formula & symmetry & case & theory & result \\
\hline
TaNb3W4Mo4 & Cm & +3% uniaxial strain along [100] & DFT (PBE) & unit-cell parameter a 9.386 Å; unit-cell parameter b 6.389 Å; c-axis length 7.118 Å; density 13.02 g cm⁻³; average nearest-neighbor distance ⟨dNN⟩ 2.717 Å; minimum first-shell distance around Ta 2.778 Å \\
HfVSSe3 & P3m1, no. 156 & - & PBE+D3(BJ) & unit-cell parameter a 3.523 Å; c-axis length 11.71 Å; density 6.572 g cm⁻³; average nearest-neighbor distance ⟨dNN⟩ 2.536 Å; minimum first-shell distance around Hf 2.509 Å; largest Hf–ligand distance in the first coordination shell 2.643 Å \\
HfSi4C3Ge2 & I-4m2, no. 119 & -3% uniaxial strain along [001] & DFT (PBEsol) & unit-cell parameter a 3.429 Å; c-axis length 25.23 Å; density 5.285 g cm⁻³; average nearest-neighbor distance ⟨dNN⟩ 2.037 Å; minimum first-shell distance around Si 1.918 Å; largest Si–ligand distance in the first coordination shell 1.971 Å \\
Pt2CoFeB4 & Pm, no. 6 & +1.6% biaxial strain in the (100) plane & DFT-LDA & unit-cell parameter a 3.765 Å; unit-cell parameter b 3.068 Å; c-axis length 6.397 Å; density 12.32 g cm⁻³; average nearest-neighbor distance ⟨dNN⟩ 1.943 Å; minimum first-shell distance around B 1.812 Å \\